DFT results

Formula  System  Method  Remark  Result
a free-standing (111) film of 5 cation layers cut from cubic (fluorite, Fm-3m) CeO2  with 5 H2O taken up on each face per 51 Å² cell  r2SCAN+rVV10  not checked against measurements; some molecules are loosely bound and turn easily; sensitive to the arrangement of H; the k-mesh can miss a band edge  electron affinity (from the bulk band edge, mean of both faces) 4.11 eV
vacuum-separated Hf<sub>0.5</sub>Zr<sub>0.5</sub>O<sub>2</sub> (100) slab containing 8 cation layers and constructed from the monoclinic structure (space group P21/c)  Hf and Zr in alternate planes, bare  r2SCAN+rVV10  not checked against measurements; the k-mesh can miss a band edge  electron affinity (from the bulk band edge, mean of both faces) 3.55 eV
a free-standing (110) film of 16 cation layers cut from rock salt (Fm-3m) AlN  bare  r2SCAN+rVV10  not checked against measurements; the k-mesh can miss a band edge  electron affinity (from the bulk band edge, mean of both faces) 0.00 eV
freestanding SnO<sub>2</sub> thin film with (100) surfaces and 6 cation layers derived from the orthorhombic α-PbO<sub>2</sub>-type structure (Pbcn)  indexed on a 4.7 × 5.7 × 5.2 Å cell, with 2 HF taken up on each face per 30 Å² cell  r2SCAN+rVV10  not checked against measurements; sensitive to the arrangement of H; the k-mesh can miss a band edge  electron affinity (from the bulk band edge, mean of both faces) 6.53 eV
slab model of the orthorhombic Pca21 HfO<sub>2</sub> (101) surface (free-standing, 8 cation layers)  polar axis c, with 2 × (O replaced by 2 F) on each face per 36 Å² cell  r2SCAN+rVV10  not checked against measurements; it may have no barrier to the lower form; only metastable; the k-mesh can miss a band edge  electron affinity (from the bulk band edge, polarization's positive face) 3.47 eV; electron affinity (from the bulk band edge, polarization's negative face) 5.10 eV
a free-standing (001) film of 6 cation layers cut from anatase (I41/amd) TiO2  2×2 cell, with 1 NH3 taken up on each face per 57 Å² cell  r2SCAN+rVV10  not checked against measurements; sensitive to the arrangement of H; the k-mesh can miss a band edge  electron affinity (from the bulk band edge, mean of both faces) 5.55 eV
slab model of the orthorhombic Pca21 ZrO<sub>2</sub> (110) surface (free-standing, 8 cation layers)  polar axis c, with 2 H2O taken up on each face per 37 Å² cell  r2SCAN+rVV10  not checked against measurements; sensitive to the arrangement of H; the k-mesh can miss a band edge  electron affinity (from the bulk band edge, mean of both faces) 2.29 eV
free-standing α-Al<sub>2</sub>O<sub>3</sub>(11-20) thin film (corundum, R-3c, 4 cation layers)  indexed on a 4.8 × 4.8 × 13.0 Å cell, bare  one-shot HSE06 on r2SCAN+rVV10 orbitals and geometries  not checked against measurements; the k-mesh can miss a band edge  electron affinity (from the bulk band edge, mean of both faces) 1.56 eV
a free-standing (11-20) film of 10 cation layers cut from wurtzite (P63mc) ZnO  at -2% biaxial strain, bare  r2SCAN+rVV10  not checked against measurements; the k-mesh can miss a band edge  electron affinity (from the bulk band edge, mean of both faces) 4.97 eV
a free-standing (210) film of 26 cation layers cut from rock salt (Fm-3m) MgO  bare  one-shot HSE06 on r2SCAN+rVV10 orbitals and geometries  not checked against measurements; the k-mesh can miss a band edge  electron affinity (from the bulk band edge, mean of both faces) -0.19 eV
free-standing β-Ga<sub>2</sub>O<sub>3</sub> (-201) slab (C2/m phase) with 6 cation layers  indexed on a 12.2 × 3.0 × 5.8 Å cell, 2×1 cell, with 6 H2O taken up on each face per 45 Å² cell  r2SCAN+rVV10  not checked against measurements; some molecules are loosely bound and turn easily; sensitive to the arrangement of H; the k-mesh can miss a band edge  electron affinity (from the bulk band edge, mean of both faces) 4.11 eV
free-standing (0001) film of 4 cation layers cut from hexagonal (P-3m1) La2O3  indexed on a 3.9 × 3.9 × 6.1 Å cell, at +2% biaxial strain, bare  one-shot HSE06 on r2SCAN+rVV10 orbitals and geometries  not checked against measurements; the k-mesh can miss a band edge  electron affinity (from the bulk band edge, mean of both faces) 0.65 eV
a free-standing (10-10) film of 6 cation layers cut from wurtzite (P63mc) GaN  2×1 cell, with 3 HF taken up on each face per 33 Å² cell  r2SCAN+rVV10  not checked against measurements; some molecules are loosely bound and turn easily; sensitive to the arrangement of H; the k-mesh can miss a band edge  electron affinity (from the bulk band edge, mean of both faces) 5.88 eV